Calculated properties

compound, space group, functional, result
Cs3Mg2PaS6, C2/m, r2SCAN+rVV10, b-axis hole effective mass 1.1 m_0; hole mass 14° off the bc-plane normal 1.7 m_0; mh* (14° from c) 3.2 m_0
C17H10F4N2, "P-1, No. 2", r2SCAN+rVV10 shifted to the HSE06 gap, refractive index at 589 nm at 41° to the c axis 1.54; principal refractive index at 589 nm (34° from b) 2.01; refractive index at 589 nm at 49° to the c axis 2.57
Tl3Ho2BiTe6, "C2/m, No. 12", r2SCAN+rVV10, "electron effective mass mn* (density of states) 0.32 m_0; effective density of states at the conduction band edge at 300 K 4.5e+18 per cm³; E_CB2 − E_CB1 0.39 eV; effective mass of a hole (m*h) 0.29 m_0; m*_DOS,h 0.29 m_0; Nv at 300 K 4e+18 per cm³"
(ClO2)RuF6, "P2/c, No. 13", r2SCAN+rVV10, elastic shear modulus 10.3 GPa; modulus of elasticity in tension 26.2 GPa; Poisson ratio 0.27; density 3.45 g/cm³; bulk modulus under hydrostatic loading 18.2 GPa; universal anisotropy index (5G_V/GR + KV/KR − 6) 1.3
BaIrIn, "P21/c, No. 14", r²SCAN, Fermi-level density of states g(EF) in the presence of SOC 0.47 per eV per atom
Y2NbFeSi2, P-4m2, r²SCAN, Y 4d projected DOS at the Fermi level (states/eV per Y atom) 0.60; Nb 4d projected DOS at the Fermi level (states/eV per Nb atom) 1.17; Fe 3d projected DOS at the Fermi level (states/eV per Fe atom) 0.61; Si 3p projected DOS at the Fermi level (states/eV per Si atom) 0.17
CsK2AgBr4, "Cmcm, No. 63", r2SCAN+rVV10, nearest-neighbour Ag–Br distance 2.68 angstrom; nearest-neighbour K–Br distance 3.19 angstrom; nearest-neighbour Cs–Br distance 3.62 angstrom
RbBaAg2Te4, "I4mm, No. 107", r2SCAN+rVV10, DOS at the Fermi level 0.25 per eV per atom